First-principles data

Task: estimate the GGA-PBEsol result for the (311) surface plane of Te (space group Pm3̄m, cubic) (9.5 Å film).
Answer: workfunction 4.78 eV
Measurements on Te (A8, P3121) find a work function of 4.76 eV (photoelectric).

Q: What does r²SCAN+SOC give for the (100) surface plane of Sc₃CAs (space group Cmcm, orthorhombic) (3.5 Å film)?
A: The workfunction is 2.97 eV.

Q: What does r²SCAN+SOC give for the (001) surface plane of In₄IrCa (space group Pmma, orthorhombic) (7.4 Å film)?
A: The workfunction is 3.50 eV.

Task: estimate the GGA-PBEsol result for a (001) surface slab of Ga₂Y₄N (about 15 Å thick (on the ordered crystal's own axes), with Dy for the outermost Y).
Answer: workfunction 2.63 eV

Task: estimate the GGA-PBEsol result for the (112̄0) surface plane of NiCo₂Fe₂ (space group R3m, rhombohedral) (3.7 Å film).
Answer: workfunction 4.40 eV

Q: What does HISS+SOC give for the (010) surface plane of NiTaP (space group Pnma, orthorhombic) (7.1 Å film)?
A: The workfunction is 4.54 eV.

Task: estimate the HSE06 hybrid DFT result for the neutral Zr vacancy in a sheet of VZrTe₄ (36-atom cell).
Answer: workfunction 5.49 eV

Task: estimate the GGA-PBEsol result for the (100) surface of ThCr2Si2-type TbFe2Ge2 (space group I4/mmm) (7.9 Å film).
Answer: workfunction 4.18 eV

Q: What does HSE06 hybrid DFT give for a (101) surface slab of RuNb₈ (about 9 Å thick ({310} on the underlying cubic axes)) (remark: doubtful: this k-mesh is coarse for a metal)?
A: The workfunction is 3.55 eV.

Q: What does HSEsol give for the (110) surface plane of CuMoTi₂ (space group Fm3̄m, cubic) (4.3 Å film)?
A: The workfunction is 4.26 eV.

Q: What does optB88-vdW give for the (010) surface plane of InRuO₄ (space group P2/c, monoclinic) (11.4 Å film) (remark: not the ground state; doubtful)?
A: The workfunction is 5.46 eV.

Task: estimate the GGA-PBEsol result for the (101) surface of Ir2Ni (space group I4/mmm) (10.4 Å film).
Answer: workfunction 5.03 eV

Task: estimate the SG4 result for the (100) surface of Y4SiGeS2 (space group I-4m2) (11.3 Å film).
Answer: workfunction 3.66 eV

Task: estimate the r²SCAN-L result for a (110) surface slab of SnRuSc₂ (about 9 Å thick (on the ordered crystal's own axes), with Rh for the outermost Ru).
Answer: workfunction 3.84 eV

Task: estimate the PBEsol+SOC result for the (0001) surface plane of Co₃Ti (space group P6₃/mmc, hexagonal) (6.2 Å film).
Answer: workfunction 4.90 eV

Q: What does GGA-PBEsol give for the (10-10) surface of FePt5 (space group P-62m) (8.2 Å film)?
A: The workfunction is 5.41 eV.

Q: What does HSE06 hybrid DFT give for the (100) surface plane of Sn₄Cu (space group P4/nbm, tetragonal) (9.4 Å film)?
A: The workfunction is 4.35 eV.

Q: What does r²SCAN+rVV10 give for the (112̄0) surface plane of CrMoW₂N₄ (space group P6̄m2, hexagonal) (7.0 Å film)?
A: The workfunction is 4.53 eV.

Task: estimate the r2SCAN meta-GGA result for the (110) surface of W3Mo2Ge2Si8 (space group C2/m) (7.8 Å film).
Answer: workfunction 4.52 eV

Task: estimate the r²SCAN+D3(BJ) result for a sheet of Zr2SeTe3 (space group Pm) (2 layers).
Answer: workfunction 5.00 eV

Task: estimate the r²SCAN+rVV10 result for the (010) surface of Y2IrNi (space group Amm2) (3.9 Å film).
Answer: workfunction 2.94 eV

Q: What does HSE06 hybrid DFT give for the (001) surface plane of NiNbB₂ (space group Pnma, orthorhombic) (8.1 Å film)?
A: The workfunction is 4.67 eV.

Q: What does HSE06 hybrid DFT give for the (100) surface plane of MoTi (space group Pmmn, orthorhombic) (8.9 Å film)?
A: The workfunction is 4.56 eV.

Task: estimate the r2SCAN meta-GGA result for the (110) surface plane of Ag₅Au₄ (space group I4/mmm, tetragonal) (12.2 Å film).
Answer: workfunction 4.67 eV